{"compound": "Tl₂Cu₂ZrS₄(010) slab", "space_group": "C2/m, monoclinic", "system": "7.4 Å thick", "method": "LDA", "electron affinity [eV]": 3.89}